Computed values

According to r²SCAN, Mg4Au3Ge (space group P4/mmm) has a mean Bader charge (Mg) of 1.61 e, a mean Bader charge (Au) of -1.68 e and a mean Bader charge (Ge) of -1.41 e.

According to r²SCAN+rVV10 shifted to the HSE06 gap, CsPbMgCl6 (space group #149) has a refractive index at long wavelengths of 1.85, an electronic permittivity of 3.42, a refractive index at 589 nm of 2.21, a birefringence at long wavelengths of 0.062, a birefringence at 589 nm of 0.359 and an onset of direct absorption at 1 per μm of 0.92 eV.

According to r²SCAN+U, Na2Li2NiTeO6 (space group #5) has a mean Bader basin volume (Na) of 7.1 Å³, a mean Bader basin volume (Li) of 3.3 Å³, a mean Bader basin volume (Ni) of 9.4 Å³, a mean Bader basin volume (Te) of 8.6 Å³ and a mean Bader basin volume (O) of 14.3 Å³.

At the r²SCAN level, Pd2CuAl4 (space group #123) shows a bulk modulus of 138 GPa.

According to r²SCAN+rVV10, CsHgScBr6 (space group P312) has an energy of formation of -1.48 eV per atom.

At the r²SCAN level, La2V2N5 (space group #12) shows a mean Bader charge (La) of 1.92 e, a mean Bader charge (V) of 1.86 e and a mean Bader charge (N) of -1.51 e.

According to r²SCAN, MnRh4Zn2Sn (space group #123) has a states at Fermi level with spin-orbit coupling of 0.45 per eV per atom.

According to r²SCAN+rVV10 shifted to the HSE06 gap, LiNpCl6 (space group #148) has a refractive index at long wavelengths of 1.96, an electronic permittivity of 3.83, a refractive index at 589 nm of 2.05, a birefringence at long wavelengths of 0.006, a birefringence at 589 nm of 0.010 and an onset of direct absorption at 1 per μm of 2.60 eV.

At the r²SCAN level, PdTa4S8 (space group #194) shows a site moments (Pd) of 0.45 μB.

At the r²SCAN+rVV10 level, Ba2GeSb4S10 (space group #135) shows an energy of formation of -0.92 eV per atom.

According to r²SCAN+rVV10, C20H13Br2P (space group #2) has a mean Bader basin volume (C) of 11.3 Å³, a mean Bader basin volume (H) of 6.7 Å³, a mean Bader basin volume (P) of 18.8 Å³ and a mean Bader basin volume (Br) of 35.3 Å³.

According to r²SCAN, Ca4CuAg (space group C2/c) has a mean Bader basin volume (Ca) of 20.4 Å³, a mean Bader basin volume (Cu) of 44.6 Å³ and a mean Bader basin volume (Ag) of 57.7 Å³.

At the r²SCAN level, Ca2Au7Sn (space group #115) shows a states at Fermi level with spin-orbit coupling of 0.35 per eV per atom.

At the r²SCAN level, BaMgAg4In2 (space group R-3m) shows a mean Bader charge (Ba) of 1.27 e, a mean Bader charge (Mg) of 1.56 e, a mean Bader charge (Ag) of -0.73 e and a mean Bader charge (In) of 0.04 e.

According to r²SCAN+rVV10, BiZr4Te3 (space group #59) has an interband ε2 (3 eV) of 11 and an interband ε2 (5 eV) of 9.0.

According to r²SCAN shifted to the HSE06 gap, RbTa(AsO4)2 (space group #12) has a refractive index at 589 nm (along b) of 1.73, a refractive index at 589 nm (along a) of 1.74 and a refractive index at 589 nm (perpendicular to the ab plane) of 1.77.

According to r²SCAN, Sc3Co8Al (space group R3m) has a volume of 13.3 Å³ per atom.

According to HSE, La2Pd4Sb3As (space group #115) has a computed band gap with spin-orbit coupling of 0.00 eV.

According to r²SCAN, Na2Ba4Mo2O11 (space group Amm2) has a distance to the next valence band of 0.00 eV.

At the r²SCAN level, La8MgCu2 (space group #12) shows a width of hyperbolic range of 0.00 eV and a mean interband ε2 from 800 to 2500 nm of 52.

According to r²SCAN, La2NiAgZn (space group #11) has an energy of formation of -0.32 eV per atom.

At the r²SCAN+rVV10 level, C12H12BrIO2 (space group #2) shows an electrons per atom (filled shells, I 5p) of 5.0, a band centre from the valence band top (filled shells, I 5p) of -0.93 eV, an electrons per atom (filled shells, Br 4p) of 5.0 and a band centre from the valence band top (filled shells, Br 4p) of -2.00 eV.

At the r²SCAN level, Y2Au2GeSi (space group #187) shows an energy of formation of -0.90 eV per atom.

According to r²SCAN, TiNbVSn (space group #216) has a reflectance (450 nm) of 59 %, a reflectance (550 nm) of 51 %, a reflectance (633 nm) of 49 % and a reflectance (650 nm) of 49 %.

According to r²SCAN+U+rVV10, CsPmMnBr6 (space group P312) has a hole mass (in the ab plane) of 7.0 m_e and a hole mass (along c) of 9.6 m_e.

According to r²SCAN shifted to the HSE06 gap, ZrSnSi2O7 (space group C2) has a refractive index at long wavelengths of 1.95, an electronic permittivity of 3.80, a refractive index at 589 nm of 2.00, a birefringence at long wavelengths of 0.096, a birefringence at 589 nm of 0.109 and a Abbe number of 26.

At the r²SCAN level, BaSrAg3 (space group #63) shows an elastic constant (C44) of 17.2 GPa, an elastic constant (C55) of 19.2 GPa and an elastic constant (C66) of 16.3 GPa.

According to r²SCAN, Ti2NbAuC (space group #123) has an interband ε2 (3 eV) of 12 and an interband ε2 (5 eV) of 10.

According to r²SCAN, Zr6ZnAs2 (space group #189) has a states at the Fermi level of 0.56 per eV per atom.

At the r²SCAN level, NbNiPt5 (space group #123) shows a permittivity at 633 nm (ε1) of 18 and a permittivity at 633 nm (ε2) of 29.

At the r²SCAN level, YScIr2Ge4 (space group #71) shows a states at the Fermi level per eV per atom of its element (Y 4d) of 0.46, a states at the Fermi level per eV per atom of its element (Sc 3d) of 0.43, a states at the Fermi level per eV per atom of its element (Ir 5d) of 0.31, a states at the Fermi level per eV per atom of its element (Ge 4s) of 0.021 and a states at the Fermi level per eV per atom of its element (Ge 4p) of 0.19.

At the r²SCAN level, HfZr2Cu (space group #123) shows an elastic constant (C11) of 186 GPa, an elastic constant (C12) of 55.7 GPa, an elastic constant (C13) of 89.1 GPa, an elastic constant (C33) of 155 GPa, an elastic constant (C44) of 62.1 GPa and an elastic constant (C66) of 40.4 GPa.